At the LDA on r2SCAN+rVV10 geometries level, a substrate-free Hf<sub>0.5</sub>Zr<sub>0.5</sub>O<sub>2</sub> film 6 cation layers thick, cut parallel to the (100) plane of the tetragonal P42/nmc crystal (Miller indices referred to a 3.6 × 3.6 × 5.2 Å cell, alternating Hf and Zr planes, clean surface) (remark: not checked against measurements; the film left that phase as it relaxed, and what it became depends on the search) shows a slab energy in excess of the bulk crystal divided by the total area of both surfaces of 1.426 J m-2, an E<sub>rel</sub> (reference: bulk monoclinic P21/c) of 634.9 meV per cation and a magnitude of the vacuum-level step across the film of 0.00 eV.